Simulation summary

| formula | space group | case | method | remark | result |
|---|---|---|---|---|---|
| crystalline InGaZnO$_{4}$ (R3m) at a substitutional Ta doping level of 3.1×10²¹/cm³ (Zn-site fraction 25%) | - | crystal with Ga and Zn in separate layers, periodic array of neutral dopants, at the undoped r2SCAN lattice, site symmetry m, no spin-orbit coupling | DFT-r2SCAN | not checked against measurements; another form is close in energy, and other methods may prefer it; the valence band edge is ill-defined | mean energy of the lowest majority-spin Ta d level in the conduction band (above the valence band edge) 3.31 eV; bottom of the lowest majority-spin Ta d level in the conduction band (above the valence band edge) 3.14 eV; top of the lowest majority-spin Ta d level in the conduction band (above the valence band edge) 3.49 eV; occupation of the lowest conduction-band Ta d level in the majority spin channel 100 %; share on Ta of the lowest majority-spin Ta d level in the conduction band 70 % |
| beta-Si$_{3}$N$_{4}$ | P6$_{3}$/m, #176 | - | DFT-r2SCAN | - | upper frequency limit of the phonon spectrum 34.2 THz; speed of sound of the slow TA branch averaged over all directions 6.10 km s⁻¹; directionally averaged fast transverse sound velocity 6.98 km s⁻¹; directionally averaged longitudinal sound velocity 11.5 km s⁻¹ |
| H2O adsorbed on Al/Sc-terminated Al3Sc(111) | - | - | detailed balance with unit sticking on optB88-vdW//rev-vdW-DF2 | the same calculation in rev-vdW-DF2 missed its lab check on binding energies | log₁₀ of the desorption rate coefficient in s⁻¹ at 200 °C 7.1; log₁₀ of the desorption rate coefficient in s⁻¹ at 300 °C 8.4; log₁₀ of the desorption rate coefficient in s⁻¹ at 400 °C 9.2 |
| substrate-free Hf$_{0.5}$Zr$_{0.5}$O$_{2}$ film 8 cation layers thick, cut parallel to the (110) plane of the monoclinic P21/c crystal | - | Hf and Zr in alternate planes, with 3 × (O replaced by NH) on each face per 38 Å² cell | one-shot HSE06 on r²SCAN+rVV10 orbitals and geometries | this method missed its lab check; sensitive to the arrangement of H; the k-mesh can miss a band edge | ionisation energy I from bulk E$_{v}$ (mean of top and bottom faces) 6.13 eV |
| hydroxylated ZrO$_{2}$($\bar{1}$11) in the monoclinic phase, with 4.5 bridging OH/nm² | - | reaction Ru(tmm)(CO)3 → Ru(tmm)(CO)2* + CO (Ru(tmm)(CO)3 = tricarbonyl(trimethylenemethane)ruthenium) at a full inhibitor layer of butanethiol (bound by BuSH + OH* → C4H9S* + H2O; 3.0 per nm²), 1.33 nm² cell | ωB97M-V//r²SCAN+rVV10 | not checked against measurements; an unconfirmed saddle | transition-state energy relative to the separated reactants 0.97 eV; energy barrier with respect to the adsorbed state 1.98 eV; ΔE‡ shift of the TS level by the inhibitor (inhibited − uninhibited, best site on each) 0.28 eV |
| Si2ON2 | Cmc21 | Li on Si's site | DD-RSH-CAM | - | emission bandwidth at room temperature for electron capture by a center of charge -2 0.84 eV |
| the intermediate in the aqueous cleavage of the Si-O bond of Si(OH)3-OSiH3 (a cluster model of SiO2) by F⁻ | - | 3 further explicit waters, etchant at 1 mol/L, associative path; at this point: adduct | B3LYP-D4/C-PCM | - | Si–O(leaving group) distance 1.741 Å; interatomic distance between Si and F in the new bond 1.765 Å; ∠(new ligand–central atom–leaving group) 180 degrees |
| Ir(111)-(2×2) with 0.25 ML of O in fcc sites | - | O atom (in C6H5CoO; bonded to C, and to Ir of the surface) of reacted CoCp(CO)2 (split into C6H5CoO (on Ir) and CO (on Ir)), coverage 0.98 per nm² | r²SCAN ΔSCF on r²SCAN+rVV10 geometries | not checked against measurements; other products may be lower | core-level O 1s binding-energy shift (relative to O bonded to C in gaseous CoCp(CO)2, after adding the adsorbate-free surface's work function) -2.28 eV; initial-state part of the O 1s shift (relative to O bonded to C in gaseous CoCp(CO)2, after adding the adsorbate-free surface's work function) 0.81 eV; final-state (screening) part of the O 1s shift (relative to O bonded to C in gaseous CoCp(CO)2, after adding the adsorbate-free surface's work function) -3.09 eV |
| monoclinic (P21/c) Hf0.5Zr0.5O2 with Co on 6.25% of the cation sites and compensating vacancies on 3.12% of the O sites | - | stress-free, one quasi-random Hf15Zr15Co2O62 cell | r²SCAN+rVV10 | - | mean atomic charge of Co from Bader analysis 1.36 e; mean atomic charge of Hf from Bader analysis 2.72 e; mean atomic charge of Zr from Bader analysis 2.68 e; mean atomic charge of O from Bader analysis -1.35 e |
| amorphous HfO2 with 6.7 OH per nm² | - | reaction OH* + pyrrole → NC4H4* + H2O, 1.19 nm² cell | HSE06-D3(BJ)//r²SCAN+rVV10 | r2SCAN+rVV10 missed its lab check on barriers; an approximate top, which may be no true saddle; one patch of a glass that a learned potential made | energy barrier with respect to the adsorbed state 0.58 eV; transition-state energy relative to the separated reactants -0.38 eV |
| bcc Mo(110) / Al3-terminated C15 Al2Ca(111) junction | - | listed from the bottom up, matched at 12:3 surface cells, strained by up to 2.6%, close-packed rows parallel | LAK + Landauer transport | the same calculation in r2SCAN missed its lab check on sharp joins of pure metals; an idealized interface | specific resistance 2.04 fΩ m²; average reflection probability R for electrons incident from the lower Mo side 73.1 %; mean electron reflection probability for incidence from the upper Al$_{2}$Ca 49.3 %; Landauer G/A 0.3006 ×10¹⁵ S/m² |
| Al vacancy on Al-terminated L12 Al3Zr(110) | - | ideal cut, lowest-energy termination | DFT-r2SCAN | not checked against measurements | hop-rate prefactor along [001] (Vineyard, harmonic approximation) 12 THz; TS imaginary frequency, magnitude, [001] direction 2.3 THz |
| bond cleavage in gaseous ScO(OH)⁻ yielding Sc(OH)⁻ and a neutral O atom | - | - | ωB97M-V//ωB97X-D3(BJ) | not checked against measurements | reaction energy for dissociation at 0 K 6.94 eV |
| free pair of neutral titanium and gold atoms | - | lowest electronic state found, relative to the separate atoms | scalar-relativistic r²SCAN | not checked against measurements; r2SCAN's free Ti atom has a configuration that isn't the lowest in CCSD(T) | two-body interaction energy at 1.6 Å separation 8.662 eV; two-body interaction energy at 1.8 Å separation 1.770 eV; two-body interaction energy at 2 Å separation -1.311 eV; two-body interaction energy at 2.2 Å separation -2.571 eV |
| polar orthorhombic HfO$_{2}$ (space group 29) with cation-site Sr at 3.12% and compensating O vacancies on 1.56% of the O sublattice | - | (111) film at -3% biaxial strain, one quasi-random Hf31SrO63 cell | DFT (LDA) | not checked against measurements | a lattice parameter 5.128 Å; b lattice parameter 4.930 Å; c-axis length 4.969 Å |
| the reaction Ta(N(CH3)2)3N* + H* → Ta(N(CH3)2)2N* + HN(CH3)2* on N-terminated ε-TaN(10-11) | - | - | optB88-vdW//rev-vdW-DF2 | the same calculation in rev-vdW-DF2 missed its lab check; a lower path, on which other bonds change too, may exist | ΔE‡ from the separately adsorbed reactants 2.27 eV |